First-principles data

HSE06 hybrid DFT run on diamond cubic Si, Ag at a substitutional site, charge -2, spin 1/2, about C1 symmetry, nucleus: Si with 4 Si at 2.34 to 2.37 Å, 5.92 Å from the atom with the most spin (remark: the isotropic part lacks core polarization) finished: smallest-magnitude principal value of the ²⁹Si hyperfine tensor = -13.8 MHz, intermediate-magnitude principal value of the ²⁹Si hyperfine tensor = -14.3 MHz, ²⁹Si HF tensor principal value Aii (largest in magnitude) = -21.8 MHz
HSE06 hybrid DFT run on 4H-SiC [P63mc], vacancy–Ge complex (V_C–Ge_Si), 4H polytype, charge +1, spin 1/2, on the hexagonal site of Si and the quasi-cubic site of C, about Cs symmetry, nucleus: Si with 3 C at 1.84 to 1.89 Å, 3.27 Å from the atom with the most spin (remark: the isotropic part lacks core polarization) finished: smallest-magnitude principal value of the ²⁹Si hyperfine tensor = -72.9 MHz, intermediate-magnitude principal value of the ²⁹Si hyperfine tensor = -74.9 MHz, ²⁹Si HF tensor principal value Aii (largest in magnitude) = -115 MHz
HSE06 hybrid DFT run on beta-Si3N4 [P63/m], vacancy of N, charge -2, spin 1/2, on the N site with 3 Si at a mean 1.74 Å, about Cs symmetry, nucleus: Si with 4 N at 1.70 to 1.75 Å, 3.23 Å from the atom with the most spin (remark: the isotropic part lacks core polarization) finished: smallest-magnitude principal value of the ²⁹Si hyperfine tensor = -66.0 MHz, intermediate-magnitude principal value of the ²⁹Si hyperfine tensor = -66.0 MHz, ²⁹Si HF tensor principal value Aii (largest in magnitude) = -75.2 MHz